First-principles data

adsorbate-free Ir (111) facet, surface Ir atom (bonded to H and 9 Ir, and to N of the adsorbate; 0.1 Å above the adsorbate-free surface's top heavy atom) beside the adsorbed product of the step NMe2* → MeN=CH2* + H* (earlier: NMe2 is adsorbed alone), coverage 0.98 per nm² / r2SCAN ΔSCF on r2SCAN+rVV10 geometries (remark: its lab check passed, but had no case like this; the product may have lower forms) / Ir 4f7/2 BE (vs. EF, one-point calibration to experiment): 60.67 eV / Ir 4f7/2 CLS relative to the substrate component: -0.14 eV / initial-state component of the Ir 4f7/2 binding energy shift with respect to the substrate line: -0.25 eV / final-state term of ΔEB(Ir 4f7/2) relative to the substrate peak: 0.11 eV